Q: What does r²SCAN with HSE06 band edges give for a MgIn/Ge(110) stack (remark: this method failed its lab check)?
A: The electron barrier is 0.62 eV and the hole barrier is 0.03 eV.

Q: What does r²SCAN with HSE06 band edges give for an Ir/InAs(110) stack (remark: this method failed a lab check: a barrier's change between two contacts on one III–V crystal; this method failed a lab check: a barrier's change between two nitrides or other such compounds on Si or Ge)?
A: The electron barrier is -0.57 eV and the hole barrier is 0.82 eV.